{"compound": "zirconium silicide (ZrSi₂)", "space_group": "Cmcm", "system": "freestanding 1.83-nm-thick (001)-oriented thin film, 10-atomic-layer film with current flowing along [100] at 300 K", "method": "DFT (r2SCAN)", "remark": "not checked against measurements", "ballistic conductance per unit width at E − E_F = -0.2 eV [G₀/nm]": 7.97, "ballistic conductance per unit width at E − E_F = -0.1 eV [G₀/nm]": 7.21, "ballistic conductance per unit width at E − E_F = +0.1 eV [G₀/nm]": 4.68, "ballistic conductance per unit width at E − E_F = +0.2 eV [G₀/nm]": 3.77}
{"compound": "polar Pca2₁ phase of ZrO₂ with 6.25 cat.% In and compensating vacancies on 1.56% of O sites", "system": "-2% biaxially strained (001) film, disorder represented by a single Zr₃₀In₂O₆₃ SQS, concerted polarization flip via Pbcm as the oxygens pass between cations from one side of their plane to the other", "method": "r²SCAN+rVV10", "remark": "not checked against measurements", "polarization switching barrier [meV per formula unit]": 132.2, "E_reversed − E_initial (dopants fixed in place) [meV per formula unit]": 10.0, "half of the polarisation reversal 2P_s along the c-axis [μC/cm²]": 65.9}